DFT results

Q: What does DFT-r2SCAN give for NdPd2Ge (Pnma) (remark: 4f moments left out)?
A: The total magnetic moment per atom is 0.00 μ_B/atom.

Task: estimate the DFT-r2SCAN result for LiSc2O3 (Immm).
Answer: total magnetic moment per atom 0.00 μ_B/atom

Task: estimate the DFT-r2SCAN result for AgSc<sub>16</sub>Mo<sub>7</sub>O<sub>48</sub> (Fmmm, orthorhombic).
Answer: total magnetic moment per atom 0.00 μ_B/atom

Q: What does DFT-PBEsol give for Y<sub>5</sub>Pd<sub>2</sub>Te<sub>2</sub> (Cmce, orthorhombic)?
A: The total magnetic moment per atom is 0.00 μ_B/atom.

Task: estimate the DFT-r2SCAN result for NaSrYWO<sub>6</sub> (F-43m, cubic).
Answer: total magnetic moment per atom 0.00 μ_B/atom

Q: What does DFT-r2SCAN give for ordered AgIn<sub>0.5</sub>Ga<sub>0.5</sub>O<sub>2</sub> (P-3m1, trigonal)?
A: The total magnetic moment per atom is 0.00 μ_B/atom.

Q: What does DFT-r2SCAN give for ErIr3B2 (P6/mmm) (remark: 4f moments left out)?
A: The total magnetic moment per atom is 0.00 μ_B/atom.

Q: What does DFT-r2SCAN give for Y<sub>3</sub>VO<sub>6</sub> (Cmc2<sub>1</sub>, orthorhombic) (remark: the magnetic order is undecided)?
A: The total magnetic moment per atom is 0.20 μ_B/atom.

Task: estimate the DFT-r2SCAN result for Lu2ZrO5 (Pnma).
Answer: total magnetic moment per atom 0.00 μ_B/atom

Q: What does r2SCAN0 give for Sr<sub>16</sub>RuSi<sub>7</sub>O<sub>32</sub> (P1, triclinic)?
A: The total magnetic moment per atom is 0.00 μ_B/atom.

Task: estimate the rev-vdW-DF2 result for ordered W<sub>0.25</sub>Mo<sub>0.75</sub>Se<sub>2</sub> (P-6m2, hexagonal).
Answer: total magnetic moment per atom 0.00 μ_B/atom

Task: estimate the r2SCAN+rVV10 result for HfHg<sub>7</sub>As<sub>16</sub> (P1, triclinic).
Answer: total magnetic moment per atom 0.00 μ_B/atom

Task: estimate the DFT-r2SCAN result for AgZn<sub>2</sub>InTe<sub>4</sub> (I-4, tetragonal).
Answer: total magnetic moment per atom 0.00 μ_B/atom

Task: estimate the DFT-r2SCAN result for TaCo<sub>2</sub>B<sub>2</sub> (C2/m, monoclinic).
Answer: total magnetic moment per atom 0.00 μ_B/atom

Q: What does r2SCAN0 give for Ba23Sr8CdO32 (P4/mmm)?
A: The total magnetic moment per atom is 0.00 μ_B/atom.

Task: estimate the r2SCAN+rVV10 result for Mg<sub>3</sub>Al<sub>2</sub>Se<sub>6</sub> (R-3m, rhombohedral).
Answer: total magnetic moment per atom 0.00 μ_B/atom

Task: estimate the DFT-r2SCAN result for Sc<sub>5</sub>HfN<sub>5</sub> (Cm, monoclinic).
Answer: total magnetic moment per atom 0.00 μ_B/atom

Q: What does r2SCAN+rVV10 give for ordered Bi<sub>2</sub>Se<sub>0.5</sub>S<sub>2.5</sub> (P2<sub>1</sub>/m, monoclinic)?
A: The total magnetic moment per atom is 0.00 μ_B/atom.

Q: What does r2SCANh give for Sr<sub>16</sub>InRh<sub>7</sub>Ta<sub>8</sub>O<sub>48</sub> (I4/m, tetragonal)?
A: The total magnetic moment per atom is 0.00 μ_B/atom.

Q: What does DFT-r2SCAN give for Ta<sub>2</sub>OsAl<sub>3</sub> (P6<sub>3</sub>/mmc, hexagonal)?
A: The total magnetic moment per atom is 0.00 μ_B/atom.

Task: estimate the DFT-r2SCAN result for Hf<sub>10</sub>Ga<sub>3</sub>Sb<sub>3</sub> (Fmm2, orthorhombic).
Answer: total magnetic moment per atom 0.00 μ_B/atom

Task: estimate the DFT-r2SCAN result for Y<sub>3</sub>U<sub>2</sub>Ru<sub>4</sub> (C2/m, monoclinic).
Answer: total magnetic moment per atom 0.00 μ_B/atom

Q: What does r2SCAN+rVV10 give for NpTe<sub>3</sub> (Cmcm, orthorhombic)?
A: The total magnetic moment per atom is 0.00 μ_B/atom.

Q: What does r2SCAN+rVV10 give for AsN (arsenic mononitride) (P2<sub>1</sub>3, cubic)?
A: The total magnetic moment per atom is 0.00 μ_B/atom.

Q: What does r2SCAN+rVV10 give for Ba<sub>2</sub>MgZr<sub>3</sub>O<sub>9</sub> (P4/mmm, tetragonal)?
A: The total magnetic moment per atom is 0.00 μ_B/atom.

Task: estimate the DFT-r2SCAN result for Ba<sub>4</sub>Ag<sub>2</sub>O (P2<sub>1</sub>/m, monoclinic).
Answer: total magnetic moment per atom 0.00 μ_B/atom

Q: What does DFT-r2SCAN give for PdCuZn<sub>3</sub> (Pnma, orthorhombic)?
A: The total magnetic moment per atom is 0.00 μ_B/atom.

Task: estimate the DFT-r2SCAN result for Mg<sub>3</sub>In<sub>5</sub> (Cmmm, orthorhombic).
Answer: total magnetic moment per atom 0.00 μ_B/atom

Q: What does DFT-r2SCAN give for ScZn<sub>15</sub>Ge<sub>16</sub>P<sub>32</sub> (I-4, tetragonal) (remark: the magnetic order is undecided)?
A: The total magnetic moment per atom is 0.01 μ_B/atom.

Q: What does r2SCANh give for Ba3SrTi4O12 (I4mm)?
A: The total magnetic moment per atom is 0.00 μ_B/atom.

Q: What does DFT-r2SCAN give for FeCo<sub>6</sub>Al<sub>5</sub> (P-3m1, trigonal) (remark: the magnetic order is undecided)?
A: The total magnetic moment per atom is 0.00 μ_B/atom.

Q: What does DFT-r2SCAN give for MgNiSi<sub>2</sub>O<sub>6</sub> (C2/c, monoclinic) (remark: the magnetic order is undecided)?
A: The total magnetic moment per atom is 0.20 μ_B/atom.